First-principles data

trigonal KGd(CO3)2 in P3m1 / r2SCAN meta-GGA / net magnetic moment μ: 0.00 μB/atom
kesterite-type Cu2ZnSiTe4 / HSE06 hybrid DFT / net magnetic moment μ: 0.00 μB/atom
Ti8ON3 in C2/m / r2SCAN meta-GGA / net magnetic moment μ: 0.00 μB/atom
half-Heusler TbNiSb in F-43m / r2SCAN meta-GGA (remark: 4f moments left out) / net magnetic moment μ: 0.00 μB/atom
Pt5Cu3 in R-3m / r2SCAN meta-GGA / net magnetic moment μ: 0.00 μB/atom
rhombohedral CuTl2As in R3m / r2SCAN meta-GGA / net magnetic moment μ: 0.00 μB/atom
tetragonal HfW4O12 in I4/mmm / r2SCAN+U / net magnetic moment μ: 0.00 μB/atom
Ti5MoN6 in C2/m / r2SCAN meta-GGA / net magnetic moment μ: 0.00 μB/atom
orthorhombic NbSi in Cmcm / r2SCAN+rVV10 / net magnetic moment μ: 0.00 μB/atom
Ag8Al8PoS15 in C2 / r2SCAN meta-GGA / net magnetic moment μ: 0.00 μB/atom
orthorhombic ZrNiSi in Pnma / r2SCAN meta-GGA / net magnetic moment μ: 0.00 μB/atom
orthorhombic SrMg7Cd24Te32 in Fmm2 / HSEsol / net magnetic moment μ: 0.00 μB/atom